DFT results

crystal	system	theory	remark	result
surface reaction CH₃CH(CH₃)CH₃* → CH₃CH(CH₂)CH₃* + H* on the Al-terminated γ-TiAl(110) surface	-	RPBE//rev-vdW-DF2	not checked against measurements	reaction energy for separately adsorbed reactants and products 0.43 eV
CHC* dissociation to C2* + H* at the (110) surface of tungsten	-	optB88-vdW//rev-vdW-DF2	not checked against measurements	reaction energy for separately adsorbed reactants and products -0.13 eV
elementary step SiH₂SiH₂_ads → 2 SiH₂_ads at the Si-terminated tetragonal WSi₂(112) surface	-	RPBE//rev-vdW-DF2	not checked against measurements	reaction energy for separately adsorbed reactants and products 0.09 eV
Nb(110) with a terrace F coverage of 3.3 nm⁻²	etch step *NbF2 + *F → NbF3(g) (the Nb is an adatom, and takes F from the terrace), 1.23 nm² slab cell	r²SCAN+rVV10	not checked against measurements	ΔE_rxn before desorption of the products 0.64 eV
amorphous Al2O3 with 7.2 OH per nm²	reaction O-H* + Mo(MeCp)(CO)2(NO) → O-Mo(CO)2(NO)* + MeCpH (Mo(MeCp)(CO)2(NO) = dicarbonyl(methylcyclopentadienyl)(nitrosyl)molybdenum) at a full inhibitor layer of (dimethylamino)trimethylsilane (bound by SiMe3(NMe2) + H* → SiC3H9* + C2H7N; 2.7 per nm²), 1.11 nm² cell	ωB97M-V//r²SCAN+rVV10	not checked against measurements; one patch of a glass that a learned potential made; the slab has a lower form	reaction energy before product desorption, relative to the separated reactants 1.54 eV; ΔE_rxn (separated reactants → separated products) 1.06 eV
MoOF₂* dissociation to MoOF* + F* at the (110) surface of molybdenum	-	r²SCAN+rVV10//rev-vdW-DF2	this method puts whole depositions too far uphill	reaction energy for separately adsorbed reactants and products -0.36 eV
surface reaction CH₂N_ads → CH₂_ads + N_ads on NiSi(111), Ni/Si termination	-	RPBE//rev-vdW-DF2	not checked against measurements	reaction energy for separately adsorbed reactants and products -0.02 eV
clean ruthenium (0001) surface	reaction CoCp(CO)2 → Co(C5H5)(CO)* + CO* (CoCp(CO)2 = dicarbonyl(cyclopentadienyl)cobalt), in-plane cell area 1.01 nm²	optB88-vdW//r²SCAN+rVV10	not checked against measurements	reaction energy before product desorption, relative to the separated reactants -3.60 eV
the reaction acac* → CH3CCHC(CH3)O* + O* on Si-terminated CoSi2(111)	acac: acetylacetonate	RPBE//rev-vdW-DF2	not checked against measurements	reaction energy for separately adsorbed reactants and products 0.13 eV
the reaction cyclo[CCHCHCHCH]* → CHCHCHCCH* on Si-terminated IrSi(011) (axes b < a < c)	-	r²SCAN+rVV10//rev-vdW-DF2	not checked against measurements	reaction energy for separately adsorbed reactants and products 0.17 eV
Ag(111) with 3.5 F per nm² on its terrace	etch step *AgF + *F → AgF2(g) (the Ag is an adatom, and takes F from the terrace), 1.15 nm² cell	RPBE//r²SCAN+rVV10	not checked against measurements	ΔE_rxn before desorption of the products -0.21 eV; reaction energy to the adsorbed product in its most stable configuration found -0.27 eV
a-HfO₂ slab with 6.7 surface OH per nm²	reaction [C4H9S]* + HfI4 → I* + [C4H9S]HfI3 at a full inhibitor layer of butanethiol (bound by BuSH + OH* → C4H9S* + H2O; 3.3 per nm²), less one molecule per cell,, in-plane cell area 1.19 nm²	HSE06-D3(BJ)//r²SCAN+rVV10	not checked against measurements; one patch of a glass that a learned potential made	ΔE_rxn (separated reactants → separated products) 0.23 eV